Computed values

Task: estimate the r2SCAN result for RuGe4P4 in P1.
Answer: hole mass 13° off [1$\bar{1}$1] 0.70 m0, hole effective mass m$_{h}$* at 27° from the (100) normal 1.7 m0 and hole mass 15° off [011] 1.9 m0

Task: estimate the r2SCAN result for NaH$_{3}$Se$_{2}$O$_{6}$ in #14.
Answer: a-axis hole effective mass 3.8 m0, hole mass along the b-axis 4.3 m0 and out-of-plane hole effective mass (⊥ ab) 11 m0